Simulation summary

Crystal  Space group  System  experiment  Functional  Remark  Result
orthorhombic Sr2AuC  Cmcm  -  -  DFT (PBEsol)  -  volume 24.3 Å³/atom
hexagonal WAsBr  P-6m2  using the WPBr cell parameters  -  rev-vdW-DF2  -  average distance from each atom to its closest neighbor 2.597 Å; mean bond length between the As site and its 3 nearest neighbours 2.556 Å
rhombohedral ZnInPS  R3m  -  -  DFT (LDA)  -  ΔH_f -0.50 eV per atom
monoclinic Mg2Sn2GeO8  C2/m  -  -  TPSS  -  electron effective mass m* 0.29 m_e
hexagonal Sc2ZnSnO6  P-6m2  -  -  MACE-MPA-0+D3(BJ) (machine-learned potential)  -  volume 12.3 Å³/atom
Ba2ZnAsBi  Ima2  +2.4% uniaxial strain along [100], other dimensions held  -  DFT (PBE)  -  calculated minimum direct band gap 0.407 eV
Fe2PtNi9  Cmmm  -  -  PET-OMat-S (machine-learned potential)  -  volume 11.4 Å³/atom
cubic SnS2O6  Pa-3  -  -  DFT (LDA)  without LO-TO splitting  ω_max(Γ) 961 cm^-1
anatase-type zirconium oxide  -  -3% (110) biaxial strain  ZrO2 (phase not stated): static permittivity 25 (gate dielectric)  DFT (r2SCAN)  -  static dielectric constant 15.2
Na2HgGeO4  Pmm2  at 4.5 GPa  -  DFT (PBE)  -  volume 12.0 Å³/atom
orthorhombic IrRuSi2  Pmn21  -  -  MACE-MPA-0 (machine-learned potential)  -  K_0 229 GPa
Ge2HfTiO6  I4mm  -  -  SevenNet-0 (machine-learned potential)  -  lowest Γ-point phonon frequency excluding acoustic modes (imaginary reported as negative) -177.6 cm^-1
AgSe  Pnma  -  -  DFT (PBE)  -  volume 23.3 Å³/atom
tetragonal SrMg2PAs  P4mm  -  -  DFT (PBEsol)  -  hole effective mass m_h* harmonically averaged over directions 0.577 m_e
monoclinic HfZrTi2O8  Pm  uniaxial strain ε = +1% along [001]  -  PET-OMAD-S (machine-learned potential)  -  volume 18.5 Å³/atom
KScPb2S6  Amm2  -  -  DFT (r2SCAN)  -  electron effective mass m* 0.45 m_e
monoclinic La2TaNbO8  C2  -2.25% (100) biaxial strain  -  DFT (r2SCAN)  -  total energy per atom referenced to zero strain 9.346 meV per atom; mean biaxial stress (tension positive) -4.838 GPa
Sc3In2N5  R-3m  -2.4% uniaxial strain along [0001]  -  PET-OMat-S+D3(BJ) (machine-learned potential)  -  volume 11.6 Å³/atom
3R-molybdenum(IV) sulfide  -  +1.5% (0001) biaxial strain  -  PBE+D3(BJ)  -  total energy per atom referenced to zero strain 6.303 meV per atom; mean biaxial stress (tension positive) 4.039 GPa
tetragonal ordered Hg0.5Zn0.5Te  P-4m2  -1.5% (110) biaxial strain  -  DFT (PBE)  -  total energy per atom referenced to zero strain 2.092 meV per atom; mean biaxial stress (tension positive) -0.687 GPa
rhombohedral Hf8C5  R-3m  +2% (0001) biaxial strain  -  rev-vdW-DF2  -  DOS within ~0.4 eV of E_F 0.390 states/eV per atom
monoclinic Sr2PdZnSi6  Cm  under an applied pressure of 10 GPa  -  DFT (PBE)  -  DOS within ~0.2 eV of E_F 0.223 states/eV per atom
ZrMoIr2Si2  Pmc21  at 8 GPa  -  LDA (VWN)  -  DOS within ~0.4 eV of E_F 0.491 states/eV per atom
HfTiN  Cmmm  +3.6% uniaxial strain along [001], other dimensions held  -  PET-OMat-S (machine-learned potential)  -  total energy per atom referenced to zero strain 21.28 meV per atom; tension-positive uniaxial stress 12.85 GPa